Computed values

fcc-Rh bicrystal with interstitial C at the asymmetric Σ27 (1 -4 1)/(-11 -4 5) interface, 35.4° misorientation, site ranked 117 of 129 by stability with a machine-learned interatomic potential (1 = most stable), 1.09 solute atoms/nm² by DFT-r2SCAN → shortest C–Rh interatomic distance 1.85 Å, carbon solute charge by Bader partitioning -0.41 e, volume of the Voronoi polyhedron around the C solute 9.6 Å^3